Simulation summary

Compound  Space group  Theory  Result
YWN3  Cmcm  r²SCAN  average Bader volume of Y 12.6 Å³; average Bader volume of W 11.9 Å³; average Bader volume of N 14.5 Å³
TlGaCl4  P2_1/m  r2SCAN+rVV10  average Bader volume of Tl 31.1 Å³; average Bader volume of Ga 10.9 Å³; average Bader volume of Cl 32.8 Å³